DFT results

cesium cerium protactinium selenide Cs2Ce2PaSe6 (C2/m, monoclinic) / r2SCAN+rVV10 / electrons per atom (filled shells, Pa 5f): 1.8 / band centre from the valence band top (filled shells, Pa 5f): -1.02 eV / electrons per atom (filled shells, Se 4p): 4.7 / band centre from the valence band top (filled shells, Se 4p): -2.89 eV
magnesium chromium iron boride MgCrFe2B4 (Pmmm, orthorhombic) / r²SCAN / net moment: 0.00 μB/atom
C14H14N2O (P-1, triclinic) / r2SCAN+rVV10 / mean Bader basin volume (C): 9.2 Å³ / mean Bader basin volume (H): 6.5 Å³ / mean Bader basin volume (O): 16.2 Å³ / mean Bader basin volume (N): 16.8 Å³
K2PrZr(PO4)3 (P213, cubic) / r²SCAN / electron density of states mass: 13 m_e / effective density of conduction states at 300 K: 1.2e+21 per cm³ / distance to the next conduction band: 0.00 eV / hole mass: 27 m_e / hole density of states mass: 20 m_e / effective density of valence states at 300 K: 2.2e+21 per cm³
Sc8GeP3Se4 (R-3m) / r²SCAN / states at the Fermi level per eV per atom of its element (Sc 3d): 0.62 / states at the Fermi level per eV per atom of its element (Ge 4s): 0.002 / states at the Fermi level per eV per atom of its element (Ge 4p): 0.092 / states at the Fermi level per eV per atom of its element (P 3p): 0.055 / states at the Fermi level per eV per atom of its element (Se 4p): 0.068
Cu2HgSiTe3Se (Cm, monoclinic) / r2SCAN+rVV10 / elastic constant (C11): 93.7 GPa / elastic constant (C12): 30.4 GPa / elastic constant (C13): 50.5 GPa / elastic constant (C22): 102 GPa / elastic constant (C23): 49.7 GPa / elastic constant (C33): 75.8 GPa
Zr2Ni4GaSb (P-3m1) / r²SCAN / shear modulus: 73.8 GPa / Young's modulus: 192 GPa / Poisson ratio: 0.30 / density: 8.35 g/cm³ / hydrostatic bulk modulus: 160 GPa / universal anisotropy index: 0.08
BaSrHfZrO6 (F-43m, cubic) / HSE / calculated band gap: 5.00 eV